Calculated properties

compound; symmetry; case; theory; result
Y8Pd; P-62m; -2.4% biaxial strain in the (0001) plane, other dimensions held; TASK; theoretical Eg 0.00 eV
PbCdSe2; Pmc2_1, #26; -; GLLB-SC; theoretical minimum direct band gap 2.867 eV
CdPt5Pd2; I4/mmm, #139; -; LDA+SOC; N(E) within ~0.2 eV of EF 1.144 states/eV per atom
Pt3Ni; P4/mmm, #123; -; PBEsol; "cell length a 2.728 Å; lattice constant c 7.502 Å; crystal density 19.15 g/cc; average distance from each atom to its closest neighbor 2.622 Å; minimum distance from Pt to its nearest neighbors 2.586 Å; maximum first-shell bond length around platinum 2.799 Å"